First-principles data

* amorphous In-Ga-Zn-O (In:Ga:Zn = 2:3:1), Zn atom (bonded to 5 O; 3.50 Å from the defect) at interstitial H (charge -1; as H on metal; nearest metals Ga at 1.6 Å, Ga at 2.3 Å, Ga at 2.5 Å, Ga at 2.7 Å and Ga at 3.0 Å): r2SCAN (remark: not checked against measurements; a learned potential made the glass; usually not the lowest form at this charge; without the cell's charged background, about 0.2 eV higher per unit of positive charge; with the core hole its sign may differ) initial-state ΔBE(Zn 1s) vs. the Zn mean in the defect-free film 0.10 eV, initial-state contribution to the Zn 1s binding energy shift, referenced to the same atom with no defect present -0.03 eV
* a-InZnO (In:Zn = 1:3), Zn atom (bonded to 4 O; 2.49 Å from the defect) at two interstitial H from a split H2 (charge 0; as one H on metal and a hydroxyl; the metals nearest to either H are Zn at 1.6 Å, Zn at 1.7 Å, Zn at 2.5 Å, Zn at 2.5 Å and In at 2.7 Å): r2SCAN (remark: not checked against measurements; a learned potential made the glass; includes a lasting rearrangement of the glass; with the core hole its sign may differ) initial-state ΔBE(Zn 1s) vs. the Zn mean in the defect-free film 0.42 eV, initial-state contribution to the Zn 1s binding energy shift, referenced to the same atom with no defect present 0.55 eV
* amorphous In-Ga-Zn-O (In:Ga:Zn = 1:4:1), Zn atom (neighbours O at 1.99, 2.07, 2.11 and 2.49 Å; H at 1.72 Å; nearest metal Ga at 2.93 Å; 1.72 Å from the defect) at an O vacancy holding two H (charge +2; as one H on metal and a hydroxyl; the missing O was bonded to 1 In, 1 Ga and 1 Zn; nearest metals Ga at 2.1 Å, Zn at 2.2 Å, In at 2.7 Å, Ga at 2.8 Å and Zn at 3.1 Å): r2SCAN (remark: not checked against measurements; a learned potential made the glass; without the cell's charged background, about 0.2 eV higher per unit of positive charge; with the core hole its sign may differ) initial-state ΔBE(Zn 1s) vs. the Zn mean in the defect-free film 1.30 eV, initial-state contribution to the Zn 1s binding energy shift, referenced to the same atom with no defect present 0.80 eV
* a-GaZnO (Ga:Zn = 1:5), Zn atom (bonded to 4 O and 1 H; to 4 O without the defect; 2.04 Å from the defect) at an O vacancy holding two H (charge 0; as two H on metals; the missing O was bonded to 1 Ga and 3 Zn; nearest metals Zn at 1.6 Å, Ga at 2.0 Å, Zn at 2.2 Å, Zn at 2.3 Å and Ga at 3.3 Å): r2SCAN (remark: not checked against measurements; a learned potential made the glass; with the core hole its sign may differ) initial-state ΔBE(Zn 1s) vs. the Zn mean in the defect-free film 0.33 eV, initial-state contribution to the Zn 1s binding energy shift, referenced to the same atom with no defect present 0.07 eV
* amorphous In-Zn oxide (In:Zn = 1:5), Zn atom (bonded to 4 O; 3.94 Å from the defect) at an O vacancy holding one H (charge -1; as H on metal; the missing O was bonded to 2 In and 2 Zn; nearest metals Zn at 1.8 Å, Zn at 2.0 Å, In at 2.3 Å, In at 2.7 Å and Zn at 3.4 Å): r2SCAN (remark: not checked against measurements; a learned potential made the glass; it may ionize in a larger cell; metals trap two of the electrons, and in HSE06 such forms are almost never as stable as charge +1; without the cell's charged background, about 0.2 eV higher per unit of positive charge; with the core hole its sign may differ) initial-state ΔBE(Zn 1s) vs. the Zn mean in the defect-free film -0.15 eV, initial-state contribution to the Zn 1s binding energy shift, referenced to the same atom with no defect present -0.04 eV
* amorphous In-Ga-Zn-O (In:Ga:Zn = 5:1:3), Zn atom (bonded to 3 O; to 4 O without the defect; 2.59 Å from the defect) at an O vacancy (charge 0; the missing O was bonded to 2 In, 1 Ga and 1 Zn; nearest metals In at 1.7 Å, In at 1.9 Å, Zn at 2.6 Å, Ga at 3.2 Å and Ga at 3.3 Å): r2SCAN (remark: not checked against measurements; a learned potential made the glass; with the core hole its sign may differ) initial-state ΔBE(Zn 1s) vs. the Zn mean in the defect-free film 0.88 eV, initial-state contribution to the Zn 1s binding energy shift, referenced to the same atom with no defect present 0.41 eV
* amorphous In-Ga-Zn-O (In:Ga:Zn = 1:2:1), Zn atom (bonded to 5 O; 2.47 Å from the defect) at interstitial H (charge -1; as a hydroxyl; nearest metals Ga at 2.2 Å, Zn at 2.4 Å, Zn at 2.5 Å, Ga at 2.5 Å and Zn at 2.6 Å): r2SCAN (remark: not checked against measurements; a learned potential made the glass; metals trap two of the electrons, and in HSE06 such forms are almost never as stable as charge +1; includes a lasting rearrangement of the glass; without the cell's charged background, about 0.2 eV higher per unit of positive charge; with the core hole its sign may differ) initial-state ΔBE(Zn 1s) vs. the Zn mean in the defect-free film -0.36 eV, initial-state contribution to the Zn 1s binding energy shift, referenced to the same atom with no defect present -0.24 eV
* a-GaZnO (Ga:Zn = 1:1), Zn atom (bonded to 4 O; 3.26 Å from the defect) at interstitial H (charge +1; as a hydroxyl; nearest metals Zn at 2.4 Å, Zn at 2.5 Å, Zn at 2.5 Å, Ga at 3.0 Å and Zn at 3.0 Å): r2SCAN (remark: not checked against measurements; a learned potential made the glass; without the cell's charged background, about 0.2 eV higher per unit of positive charge; with the core hole its sign may differ) initial-state ΔBE(Zn 1s) vs. the Zn mean in the defect-free film -0.43 eV, initial-state contribution to the Zn 1s binding energy shift, referenced to the same atom with no defect present 0.19 eV
* amorphous In-Zn oxide (In:Zn = 2:1), Zn atom (bonded to 4 O; 3.51 Å from the defect) at an O vacancy holding one H (charge -1; as H on metal; the missing O was bonded to 2 In and 2 Zn; nearest metals Zn at 1.8 Å, In at 1.8 Å, Zn at 2.3 Å, In at 2.3 Å and Zn at 3.3 Å): r2SCAN (remark: not checked against measurements; a learned potential made the glass; the structure isn't a minimum in HSE06; it may ionize in a larger cell; metals trap two of the electrons, and in HSE06 such forms are almost never as stable as charge +1; without the cell's charged background, about 0.2 eV higher per unit of positive charge; with the core hole its sign may differ) initial-state ΔBE(Zn 1s) vs. the Zn mean in the defect-free film 0.19 eV, initial-state contribution to the Zn 1s binding energy shift, referenced to the same atom with no defect present 0.28 eV
* a-InZnO (In:Zn = 1:2), Zn atom (bonded to 4 O; 2.45 Å from the defect) at interstitial H (charge -1; as a hydroxyl; nearest metals Zn at 2.2 Å, Zn at 2.5 Å, Zn at 2.6 Å, In at 2.8 Å and In at 2.9 Å): r2SCAN (remark: not checked against measurements; a learned potential made the glass; it may ionize in a larger cell; metals trap two of the electrons, and in HSE06 such forms are almost never as stable as charge +1; without the cell's charged background, about 0.2 eV higher per unit of positive charge; with the core hole its sign may differ) initial-state ΔBE(Zn 1s) vs. the Zn mean in the defect-free film 0.13 eV, initial-state contribution to the Zn 1s binding energy shift, referenced to the same atom with no defect present 0.04 eV
* a-GaZnO (Ga:Zn = 1:2), Zn atom (bonded to 4 O; 3.29 Å from the defect) at an O vacancy holding one H (charge +1; as H on metal; the missing O was bonded to 3 Ga; nearest metals Ga at 1.8 Å, Ga at 1.9 Å, Ga at 2.5 Å, Zn at 3.4 Å and Zn at 3.6 Å): r2SCAN (remark: not checked against measurements; a learned potential made the glass; includes a lasting rearrangement of the glass; without the cell's charged background, about 0.2 eV higher per unit of positive charge; with the core hole its sign may differ) initial-state ΔBE(Zn 1s) vs. the Zn mean in the defect-free film 0.05 eV, initial-state contribution to the Zn 1s binding energy shift, referenced to the same atom with no defect present -0.21 eV
* amorphous In-Ga-Zn oxide (In:Ga:Zn = 1:1:4), Zn atom (bonded to 4 O; 2.55 Å from the defect) at interstitial H (charge -1; as H on metal; nearest metals Zn at 1.8 Å, Ga at 1.8 Å, Zn at 2.2 Å, Zn at 2.5 Å and Zn at 2.7 Å): r2SCAN (remark: not checked against measurements; a learned potential made the glass; usually not the lowest form at this charge; without the cell's charged background, about 0.2 eV higher per unit of positive charge; with the core hole its sign may differ) initial-state ΔBE(Zn 1s) vs. the Zn mean in the defect-free film 0.32 eV, initial-state contribution to the Zn 1s binding energy shift, referenced to the same atom with no defect present 0.22 eV